Computed values

monoclinic ZrO2 (P21/c), Mg on Zr's site next to Y on Zr's site, charge 0, spin 1/2, about C1 symmetry, nucleus: O with 3 Zr at 2.06 to 2.16 Å, 3.33 Å from the atom with the most spin by PBEsol on HSE06 geometries => ¹⁷O hyperfine coupling (Axx + Ayy + Azz)/3 -10.9 MHz, ¹⁷O dipolar hyperfine coupling T (A∥ = a_iso + 2T) -16.1 MHz, ¹⁷O quadrupole coupling constant 0.96 MHz, ∫(ρ↑ − ρ↓) dV over the atom's Voronoi cell 0.102 electrons
θ-alumina (C2/m), hydrogen–gallium complex (Hᵢ–Ga_Al), charge 0, spin 1/2, on the Al site with 4 O at a mean 1.77 Å, about C1 symmetry, nucleus: O with 1 Ga at 1.83 Å and 2 Al at 1.83 to 1.86 Å, 2.24 Å from the atom with the most spin by r2SCAN on HSE06 geometries (remark: this charge is never the stable one; in a test radical the isotropic part was over 25% off the all-electron value) => ¹⁷O hyperfine coupling (Axx + Ayy + Azz)/3 -52.5 MHz, ¹⁷O dipolar hyperfine coupling T (A∥ = a_iso + 2T) -9.19 MHz
m-hafnium oxide, tungsten–magnesium complex (WHf–MgHf), charge +1, spin 1/2, about C1 symmetry, nucleus: O with 1 Mg at 2.01 Å and 2 Hf at 2.01 to 2.05 Å, 2.75 Å from the atom with the most spin by DD-PBE0 on HSE06 geometries (remark: this charge is never the stable one) => ¹⁷O hyperfine coupling (Axx + Ayy + Azz)/3 -5.91 MHz, ¹⁷O dipolar hyperfine coupling T (A∥ = a_iso + 2T) -5.20 MHz, ¹⁷O quadrupole coupling constant 0.79 MHz, ∫(ρ↑ − ρ↓) dV over the atom's Voronoi cell 0.029 electrons